DFT results

tetragonal AlMg$_2$CuTe$_4$(103) slab [I-4] by r2SCAN → surface energy 0.47 J/m²
trigonal RuFeMnO$_6$(10-12) slab [P312] by r2SCAN+U → surface energy 1.09 J/m²
monoclinic In$_2$MgCu$_2$S$_5$(312) slab [Cm] by r2SCAN → surface energy 0.56 J/m²
tetragonal ordered Ta$_{0.125}$Nb$_{0.875}$Mn$_2$Sn(100) slab [I4mm] by r2SCAN → surface energy 1.37 J/m²
orthorhombic CdSbAs(100) slab [I2$_1$2$_1$2$_1$] by r2SCAN+rVV10 → surface energy 0.64 J/m²
monoclinic AlCdCuTe$_3$(11-2) slab [Cm] by r2SCAN+rVV10 → surface energy 0.51 J/m²
Al3CrO6 [R-3], (10-14) surface by r2SCAN+U → surface energy 1.83 J/m²
monoclinic AlMn$_3$NaO$_8$(101) slab [P2$_1$] by r2SCAN → surface energy 0.93 J/m²